crystal	symmetry	functional	net spin moment [μ_B/atom]
CuSi2P3	Cc	r²SCAN	0.00
tetragonal ordered Ge₀.₇₅Si₀.₂₅	P4̄m2	r²SCAN	0.00
monoclinic RuZn₂La₃Sr₃O₁₂	Cm	r²SCAN	0.00
monoclinic ZrGa₃₁O₄₈	Cm	r²SCAN	0.00
Mn12Tl3Al14	P4/mmm	r²SCAN	0.00
monoclinic V₂AlSe₄	P2₁/m	r²SCAN+rVV10	0.00
orthorhombic UCrO₄	Pbcn	r²SCAN+U	0.67
ThMgAl44Si14	P4/m	r²SCAN	0.00
BiP5	R3	r²SCAN	0.00
orthorhombic RuMo₃TaTi₂	Pnma	r²SCAN	0.00
trigonal Ta₂Hf₆PbSb₄S₂₄	P3̄1m	r²SCAN	0.00
triclinic Al₁₆Zn₈Li₁₆Se₃₇S₂	P1	r²SCAN	0.00
tetragonal TlRh₂As₂	P4/nmm	r²SCAN	0.00
monoclinic SnPO₄	C2/c	HSE06	0.00
orthorhombic Zn₂Ni	Cmm2	r²SCAN	0.00
Li3InSiTeSe4	P21	r²SCAN	0.00
orthorhombic PtPd₂NaSi₂	Imm2	r²SCAN	0.00
orthorhombic ZrSe₅	Cmcm	optB86b-vdW	0.00
tetragonal ZnLa₂BaO₅	I4/mcm	HSE06	0.00
RbSr3Cu11CoO16	Cm	HSE06	0.09
tetragonal ZnCd₂MgTe₄	I4̄	r²SCAN	0.00
orthorhombic IrZr	Pnma	r²SCAN	0.00
monoclinic NbAg₈P₇N₁₆	C2	r²SCANh	0.00
orthorhombic CuTi₄O₂	Cmcm	r²SCAN	0.00